Calculated properties

Crystal; Symmetry; Theory; Remark; ΔHf [eV atom⁻¹]
Na3TeO4Cl; #215; DFT-PBEsol; -; -1.46
CeZn2GaAl; Imm2; rMS-RPBEl; doubtful: it includes the strain energy of another functional's geometry; -0.42
SrLaPd2; P4/mmm; GAM; -; -0.53
AgCd2TlSe4; #121; DFT-PBEsol; -; -0.35
Sn8PbSi; #82; DFT-PBEsol; -; 0.08
LiCuS; #187; DFT-r2SCAN; -; -0.78
In2Al2NP3; C2; DFT-PBEsol; -; -0.40
Au2AsPSe8; #5; vdW-DF2; -; 0.03
Pb3As4; #215; DFT-PBEsol; -; 0.24
Hf2Nb3V3S12; P1; DFT-PBEsol; -; -1.09
Al3GaN2AsSb; #25; DFT-r2SCAN; -; -0.51
CaPd2PSi; #107; r2SCAN+rVV10; -; -0.91
Mg4Sc4CoNi; #65; vdW-DF-cx; doubtful: it includes the strain energy of another functional's geometry; -0.21
IrPO4; #109; rMS-RPBEl; -; -0.89
TaMoSi4C6; #156; DFT-PBEsol; -; 0.06
Ti3Ir2Pt; #123; AM05; -; -0.86
Hf2TeSe4S2; #5; mBEEF; doubtful: it includes the strain energy of another functional's geometry; -0.97
Hf3Se2; I4/mmm; r2SCAN-L; doubtful: it includes the strain energy of another functional's geometry; -0.99
In3Ga2Al2As7; #119; vdW-DF3-opt1; -; -0.30
RbK3I4Br2Cl2; #1; DFT-PBEsol; -; -1.37
LaCuAl6; #123; DFT-r2SCAN; -; -0.32
YTl2BiSe4; #10; DFT-PBEsol; -; -0.89
Pd3Ni3Cu2AuIn3; P-1; DFT-r2SCAN; -; -0.22
HfZrTi2N4; Pmm2; mBEEF; doubtful: it includes the strain energy of another functional's geometry; -1.71